| Compound | System | Method | Remark | ETS relative to the separated reactants [eV] | ETS − EIS, with the adsorbed state as initial state (IS) [eV] | ETS(inhibited) − ETS(uninhibited), each at its best site [eV] | Reaction energy before product desorption, relative to the separated reactants [eV] | Reaction energy to the fully separated products, referenced to the separated reactants [eV] |
|---|---|---|---|---|---|---|---|---|
| methylated amorphous SiO2 (a model of SiOCH), with 2.8 Si-CH3 and 1.4 OH per nm² | reaction O-H* + Ru(EtCp)2 → O-Ru(EtCp)* + EtCpH (Ru(EtCp)2 = bis(ethylcyclopentadienyl)ruthenium) at a full inhibitor layer of (dimethylamino)dimethyl(octyl)silane (bound by SiMe2(nOct)(NMe2) + H* → SiC10H23* + C2H7N; 0.7 per nm²), 1.45 nm² cell | HSE06-D3(BJ)//r2SCAN+rVV10 | not checked against measurements; one patch of a glass that a learned potential made; the slab may have a lower form | 1.80 | 2.54 | 0.56 | 1.07 | 2.58 |